formula  symmetry  functional  result
orthorhombic SnNiGe  No. 62  DFT-r2SCAN  ε<sub>2</sub>^inter(3 eV) 13; ε<sub>2</sub>^inter(5 eV) 7.4
hexagonal InLaSr  No. 194  DFT-r2SCAN  per-atom electron population of the occupied In(5p) states 2.8; mean energy of the filled indium 5p states measured from the Fermi level -1.17 eV